Computed values

Q: What does r²SCAN+rVV10 give for Cl8CsCu2Pu (P-3m1, No. 164)?
A: The magnitude of the spin contribution to the copper magnetic moment in the presence of SOC is 0.37 Bohr magnetons, the magnitude of the spin contribution to the plutonium magnetic moment in the presence of SOC is 3.82 Bohr magnetons and the net spin moment with SOC is 2.86 μB per formula unit.

Q: What does r²SCAN give for Hf2TiC2 (C2/m)?
A: The mean ε2 over 800–2500 nm (interband only, no Drude term) is 26.